DFT results

Ag substituting for Pd in Pt5Pd2Zn (Pbam) (1 in 8) was studied in DFT (LDA) (remark: doubtful: it includes the strain energy of another functional's geometry), where its energy of substitution equals 0.4 eV.